crystal	space group	case	measured	theory	remark	result
ordered KRbS0.5Se0.5	P4mm	-	-	HSE06	-	calculated lowest direct bandgap 2.657 eV; median energy of optical transitions 6.580 eV
Pb2TeI2	R-3m	-	-	RPA@r2SCAN	-	E_form -0.70 eV atom⁻¹
YRh2Zn3	P6/mmm	-	-	SevenNet-l3i5 (machine-learned potential)	-	bulk elastic modulus 126 GPa
silver	-	+1% uniaxial strain along [110]	unstrained Ag (Fm-3m): band gap = 0 eV (a metal, no gap)	TPSS	-	calculated bandgap energy 0.00 eV
Cd2Ni3Si	R-3m	-	-	MN12-L	-	electronic density of states near the Fermi level (within about 0.2 eV) 0.383 states/eV per atom
WPt2Cu	Pmmm	-	-	PBEsol	-	E_form -0.21 eV atom⁻¹
CuInSnSe4	I-4	-	-	r2SCAN	without LO-TO splitting	maximum zone-center phonon frequency (no LO-TO splitting) 226 cm-1
HgSO4	Pmn21	-	-	HSE06	-	calculated lowest direct bandgap 3.707 eV
ScZr2Al	P4/mmm	-	-	BEEF-vdW	-	θ_D^el 331.1 K
ordered Rb0.5K1.5ZnSe2	Cm	-	-	r2SCAN	without LO-TO splitting	maximum zone-center phonon frequency (no LO-TO splitting) 221 cm-1
GaAl6P4As3	R3m	-2% biaxial strain in the (11-20) plane	-	HSE06	-	calculated bandgap energy 1.74 eV
Ag2GaBS4	I-4	-	-	PBEsol0	-	calculated lowest direct bandgap 3.543 eV